First-principles data

Formula & Symmetry & Case & Method & Remark & Formation energy [eV] \\
\hline
RhNiAuIn & F$\bar{4}$3m, No. 216 & neutral Au vacancy (VAu), supercell size: 32 atoms, reference: pure elements & MACE-MPA-0 (machine-learned potential) & - & 1.30 \\
AlB4N5 & Imm2 & neutral Al vacancy, 50-atom cell, from the pure elements & LDA & doubtful: it includes the strain energy of another functional's geometry & 6.17 \\
Au$_3$Ag & Pmm2, No. 25 & neutral Au-on-Ag antisite defect (AuAg), supercell size: 32 atoms, chemical potential limit: Ag-rich & WC & doubtful: it includes the strain energy of another functional's geometry & 0.13 \\
La$_8$Ga$_2$Si & P$\bar{1}$, No. 2 & neutral interstitial Ga (Ga$_{i}$), supercell size: 33 atoms, reference: pure elements & LDA & doubtful: it includes the strain energy of another functional's geometry & -1.28 \\
Mg$_3$Y$_3$PdGa$_2$ & P31m, No. 157 & neutral Mg-on-Ga antisite defect (MgGa), supercell size: 27 atoms, reference: pure elements & optB88-vdW & doubtful: it includes the strain energy of another functional's geometry & 1.91 \\
Hf4Zr2CN5 & C2/m & neutral N vacancy (site 3 of 3), 36-atom cell, from the pure elements & PBEsol & - & 3.31 \\
Au$_4$GeBi$_2$ & P2$_1$/m, No. 11 & neutral Au-on-Bi antisite defect (AuBi) (next to 6 Au and 1 Ge), supercell size: 28 atoms, reference: pure elements & HSE06 & doubtful: it includes the strain energy of another functional's geometry & 0.36 \\
calcium squarate (CaC$_4$O$_4$) & I4$_1$/amd, No. 141 & neutral O vacancy (VO), supercell size: 36 atoms, reference: pure elements & PBEsol & - & 4.48 \\
Ca$_2$BN & C2/m, No. 12 & neutral interstitial Ca (Ca$_{i}$), supercell size: 24 atoms, reference: pure elements & AM05 & doubtful: it includes the strain energy of another functional's geometry & 2.97 \\
Zn$_3$S$_2$Te & Imm2, No. 44 & neutral Te-on-S antisite defect (TeS), supercell size: 30 atoms, reference: pure elements & PBEsol & - & 1.03 \\
Y$_3$Au$_2$Ag$_3$ & P31m, No. 157 & neutral H in an interstitial position (H$_{i}$), supercell size: 24 atoms, reference: pure elements & r2SCAN & - & -0.28 \\
WMo$_2$SnS$_8$ & P$\bar{6}$m2, No. 187 & neutral S vacancy (VS) (site 3 of 4), supercell size: 48 atoms, reference: pure elements & rVV10 & - & 3.39 \\